Computed values

SiO* dissociation to O* and Si* on δ-Ni2Si(100) with Ni termination (indexed with b < a < c)
functional: rev-vdW-DF2
transition-state O–Si bond length for the bond being broken: 2.27 Å
magnitude of the imaginary vibrational wavenumber at the saddle point, slab kept rigid: 154 cm⁻¹
net Bader charge on the adsorbate in the activated complex: -0.84 e
ΔE_ZPE‡ for the forward reaction: -0.02 eV